## PtSe2, isolated sheet, +2.4% uniaxial strain in its plane, at right angles to a shortest lattice vector, other dimensions held
hybrid DFT (HSE06) results
ionization energy: 6.2 eV